Simulation summary

* AlInS3 in P6_3/mmc, neutral In self-interstitial (In_{i}), 30-atom cell, from the pure elements: r²SCAN (remark: doubtful: it includes the strain energy of another functional's geometry) formation energy 3.21 eV
* orthorhombic PtSi in Pnma, neutral Pt interstitial, 32-atom cell, Si-rich: SCAN (remark: doubtful: it includes the strain energy of another functional's geometry) formation energy 2.40 eV
* ordered Sn0.125Si0.375Ge0.5 in Amm2, neutral Sn-site vacancy (V_{Sn}), 32-atom cell, from the pure elements: GGA-PBE formation energy 1.76 eV
* Sc4InN5 in R-3m, neutral In-on-Sc antisite (site 2 of 2), 30-atom cell, from the pure elements: GGA-PBEsol formation energy 4.72 eV
* BiS2Sb3Te4 in Cm, neutral Te-site vacancy (V_{Te}) (site 3 of 4), 30-atom cell, from the pure elements: PBE+D3 (remark: doubtful: it includes the strain energy of another functional's geometry) formation energy 1.48 eV
* ordered Ge0.75Si0.25 in Imm2, neutral Ge-site vacancy (V_{Ge}) (next to 4 Ge), 32-atom cell, Ge-rich: GGA-PBE (remark: doubtful: it includes the strain energy of another functional's geometry) formation energy 1.64 eV
* Ta2AsP in P-6m2, neutral Ta vacancy, 36-atom cell, from the pure elements: GGA-PBEsol formation energy 4.29 eV
* Al5P3Sb2 in R3m, neutral P vacancy (site 1 of 3), 40-atom cell, from the pure elements: WC (remark: doubtful: it includes the strain energy of another functional's geometry) formation energy 3.31 eV
* ordered Al1.5Ga0.5O3 in R3, neutral O-site vacancy (V_{O}) (site 1 of 2), 40-atom cell, from the pure elements: PBEsol+D3(BJ) (remark: doubtful: it includes the strain energy of another functional's geometry) formation energy 5.76 eV
* AlGaN6Sr6 in P-6, neutral H interstitial defect (H_{i}), 28-atom cell, from the pure elements: r2SCAN+rVV10 formation energy 0.02 eV
* Al3B5N8 in Cm, neutral B-site vacancy (V_{B}) (site 4 of 5), 32-atom cell, from the pure elements: GGA-PBEsol (remark: doubtful) formation energy 7.20 eV
* rock-salt YN in Fm-3m, neutral Y vacancy, 32-atom cell, N-rich: MACE-MPA-0 (machine-learned potential) formation energy 3.88 eV
* AlNb2 in P63/mmc, neutral Al vacancy, 36-atom cell, Nb-rich: PET-OMat-S (machine-learned potential) formation energy 1.79 eV
* ordered In1.5Ga0.5O3 in R3, neutral In-on-Ga antisite defect (In_{Ga}), 40-atom cell, from the pure elements: SevenNet-l3i5 (machine-learned potential) formation energy 0.70 eV
* S3Se5Sn3Zr in Pm, neutral Se self-interstitial (Se_{i}), 24-atom cell, from the pure elements: PBE+D3(BJ) formation energy 0.74 eV
* Pt4Si4TiZr3 in Pm, neutral Zr-site vacancy (V_{Zr}) (next to 6 Pt, 5 Si and 4 Zr), 24-atom cell, from the pure elements: GGA-PBEsol formation energy 4.05 eV
* ordered Si0.75Ge0.25O2 in C2, neutral O-site vacancy (V_{O}) (site 2 of 4), 24-atom cell, from the pure elements: LAK (remark: doubtful: it includes the strain energy of another functional's geometry) formation energy 5.49 eV
* AlGa2In2P5 in Cm, neutral P-site vacancy (V_{P}) (next to 1 Al, 2 Ga and 1 In), 30-atom cell, from the pure elements: GGA-PBE (remark: doubtful: it includes the strain energy of another functional's geometry) formation energy 2.98 eV
* Si3C in P3m1, neutral Si vacancy (site 1 of 9), 36-atom cell, C-rich: r2SCAN+rVV10 (remark: doubtful: it includes the strain energy of another functional's geometry) formation energy 0.21 eV
* ordered W0.5Mo0.5Te2 in P-6m2, neutral W-site vacancy (V_{W}), 24-atom cell, from the pure elements: LDA (remark: doubtful: it includes the strain energy of another functional's geometry) formation energy 2.40 eV
* hexagonal diamond Si in P6_3/mmc, neutral Si vacancy (V_{Si}), 36-atom cell, from the pure elements: PET-MAD-S 1.6 (machine-learned potential) formation energy 4.13 eV; vs measured: Si (Fd-3m): vacancy formation energy = 3.6 eV (error 0.5 eV)
* Cd3HgMgTe5 in Imm2, neutral Te-on-Cd antisite defect (Te_{Cd}) (site 2 of 3), 30-atom cell, from the pure elements: r2SCAN+D3(BJ)-ATM (remark: doubtful: it includes the strain energy of another functional's geometry) formation energy 2.27 eV
* Ge2Si4W3 in Fmm2, neutral Ge-site vacancy (V_{Ge}), 27-atom cell, from the pure elements: GGA-PBEsol (remark: doubtful: it includes the strain energy of another functional's geometry) formation energy 2.33 eV
* Ti5CN4 in C2/m, neutral Ti vacancy (next to 6 N), 30-atom cell, from the pure elements: r²SCAN (remark: doubtful: it includes the strain energy of another functional's geometry) formation energy 3.30 eV
* α-N4Si3 in P31c, neutral Si-site vacancy (V_{Si}) (site 2 of 2), 28-atom cell, N-rich: GGA-PBEsol formation energy 9.04 eV
* Mo2SSe7W2 in P3m1, neutral S-on-W antisite defect (S_{W}) (site 2 of 2), 36-atom cell, from the pure elements: SevenNet-l3i5+D3(BJ) (machine-learned potential) formation energy 3.43 eV
* NNbTa in P31m, neutral O interstitial defect (O_{i}), 27-atom cell, from the pure elements: SevenNet-l3i5 (machine-learned potential) formation energy -2.39 eV
* CsS4Sb2 in P-1, neutral Cs-site vacancy (V_{Cs}), 28-atom cell, from the pure elements: vdW-DF-cx (remark: doubtful: it includes the strain energy of another functional's geometry) formation energy 4.11 eV
* GeO8Ti2Zr in Pm, neutral O-site vacancy (V_{O}) (site 7 of 8), 24-atom cell, from the pure elements: GGA-PBE formation energy 5.85 eV
* LiNaNbO6Ta in R3, neutral O self-interstitial (O_{i}), 40-atom cell, from the pure elements: optB88-vdW (remark: doubtful: it includes the strain energy of another functional's geometry) formation energy 1.08 eV
* NbS2Se2W in P-6m2, neutral Se-site vacancy (V_{Se}), 24-atom cell, from the pure elements: GGA-PBE (remark: doubtful: it includes the strain energy of another functional's geometry) formation energy 1.78 eV
* ordered Sn0.3Ge0.3Si0.4 in Cm, neutral Si-site vacancy (V_{Si}) (next to 3 Ge and 1 Sn), 30-atom cell, from the pure elements: r²SCAN (remark: doubtful: it includes the strain energy of another functional's geometry) formation energy 2.47 eV